compound  space group  theory  result
CsCu5Se3  No. 51  r2SCAN  theoretical density 6.16 g/cm³; energy above the convex hull of competing phases 10 meV/atom; E_coh 3.50 eV atom⁻¹
TiOBr2 (titanyl bromide)  No. 12  r2SCAN+rVV10  formation enthalpy -2.10 eV atom⁻¹
CuTcO4  No. 215  r2SCAN  theoretical density 4.86 g/cm³; energy above the convex hull of competing phases 33 meV/atom; E_coh 4.84 eV atom⁻¹
InP:Cd ([Cd] = 1×10¹³ cm⁻³, ε = +0.45%)  -  VASP (r2SCAN)  impurity binding energy 43.9 meV; RMS radius 2.37 nm; dopant freeze-out temperature 50.5 K